Compound & Space group & System & Functional & Result \\
\hline
Ag$_2$AuMg$_3$ & - & (101)-oriented film, about 9 Å thick ({310} on the underlying cubic axes), with Cd for the outermost Ag & optB88-vdW & WF 3.8 eV \\
AsGa$_3$In$_3$P$_5$ & P3m1, #156 & neutral phosphorus on the gallium site (site 2 of 3), 36-atom cell & r²SCAN & total spin magnetic moment of the cell 0.000 μB; highest spin magnetic moment among all atomic sites 0.000 μB \\
MnS$_4$Yb$_2$ thiospinel & - & neutral ytterbium on the manganese site, 28-atom cell & PBEsol & highest spin magnetic moment among all atomic sites 3.530 μB \\
tetragonal ADA (AsH$_6$NO$_4$) & - & - & DD-r²SCANH & computed largest E$_g$ near the Fermi energy 8.855 eV; computed E$_{gap}$ (HOMO-LUMO) 8.855 eV \\
CuIr$_2$Sc$_3$ & Cmmm, #65 & neutral helium interstitial defect, 24-atom cell & r²SCAN & largest displacement magnitude among host-lattice atoms 0.476 Å \\
Se$_3$YZr & P2$_1$/m, #11 & (010) face, 5.7 Å film & r²SCAN & computed band gap 0.0 eV \\
Cd$_2$HgO$_3$ & Imm2, #44 & (010) face, 5.4 Å film & HSE06 & computed band gap 1.4 eV \\
GeIn$_4$S$_3$ & I4/mmm, #139 & (100) face, 13.9 Å film & r²SCAN & average distance from each atom to its closest neighbor 2.759 Å; z$_{max}$ − z$_{min}$ of the slab's atomic positions 11.42 Å; minimum nearest-neighbour distance 2.662 Å \\